Task: estimate the r2SCAN+rVV10 result for a free-standing (001) film of 6 cation layers cut from monoclinic (P21/c) ZrO2 (2×1 cell, bare) (remark: not checked against measurements; the k-mesh can miss a band edge).
Answer: average ionization potential of the two surfaces 8.11 eV, electron affinity averaged over both surfaces 3.84 eV and calculated band gap (counting any surface states) 4.27 eV

Task: estimate the one-shot HSE06 on r2SCAN+rVV10 orbitals and geometries result for a free-standing (101) film of 8 cation layers cut from polar orthorhombic (Pca21) Hf0.5Zr0.5O2 (polar axis c, Hf and Zr in alternate planes, 1×2 cell, with 1 × (F⁻ added on the positive face and O replaced by F on the negative face) per 74 Å² cell) (remark: this method missed its lab check; the k-mesh can miss a band edge).
Answer: bulk-based ionization potential (IP) of the positive polar face 7.85 eV and E_vac − E_VBM(bulk) at the negative polar surface 8.40 eV

Q: What does one-shot HSE06 on r2SCAN+rVV10 orbitals and geometries give for a t-HfO2 (001) slab in vacuum (P42/nmc, 5 cation layers) (indexed with a = 3.6 Å, b = 3.6 Å, c = 5.2 Å, no adsorbates) (remark: this method missed its lab check; it may have no barrier to the lower form; only metastable; the k-mesh can miss a band edge)?
A: The IP (bulk VBM, average of both sides) is 9.00 eV.